Calculated properties

We ran r2SCAN on Zr3O [P6222, #180] and found that its bulk modulus is 133 GPa.
When MgMo2O4 [Fd-3m] is calculated with r2SCAN+U, the largest atomic moment is 1.75 μB, the magnetisation is 0.00 T and the lead of parallel spins over the best other order is -217.4 meV per magnetic atom.